Calculated properties

Within DFT (LDA), Y6As2Sb3Bi (P-1) is found to have a density of states within about 0.4 eV of the Fermi level of 0.159 states/eV per atom.
CuAlF6 (R-3) was studied in RS-DDH, where its computed widest gap near the Fermi level equals 6.300 eV, its computed gap between filled and empty levels equals 4.188 eV and its largest spin moment on one atom equals 1.272 μB.
Within DFT-HSE06, Ir2ThGe2 (P4/nmm) (remark: doubtful) is found to have a density of states within about 0.2 eV of the Fermi level of 0.387 states/eV per atom.
The Ni_Pd defect in CsCl-type AlPd (sublattice concentration 1/16) was studied in DFT-PBEsol, where its substitution energy equals 0.61 eV.